formula  case  method  remark  passivation reaction energy relative to F2 molecules, with the Fermi level at Al0.25Ga0.75N midgap (negative if exothermic) [eV]  energy of passivation by HF with release of 1/2 H2 (exothermic if negative), Fermi level at mid-gap of Al0.25Ga0.75N [eV]
•N≡Ga3 dangling bond with an added F, near the interface of SiO2 on polar-face Al0.25Ga0.75N  1.1 Å into the Al0.25Ga0.75N from its (000-1) nitrogen-face interface with SiO2 (interface 2)  HISS  one site in one model; the site was built around H, so may be tight; a lower structure may be missing; the passivant doesn't stay bonded at the defect; the defect moves or rebonds away from this site; not checked against measurements  -1.36  1.68